Computed values

According to RPBE at r²SCAN's lattice, the silicon self-interstitial (Si$_{\mathrm{i}}$) in alpha-quartz silicon dioxide (charge state +2, C1 symmetry) (remark: further local modes may be missing) has a shortest Si–O bond length at the defect of 1.637 angstrom.